With r²SCAN, we obtain for the oxygen vacancy complexed with NH in the vicinity of the SiO2/InGaZnO4 interface (both amorphous, model 2) (1.3 Å into the amorphous InGaZnO4 from interface 2) (remark: one site in one model; a metastable level in HSE06; the glass itself may hold the carrier; the same calculation in HSE06 missed its lab check) a transition level above valence band of amorphous InGaZnO4 (+1/0) of 0.40 eV.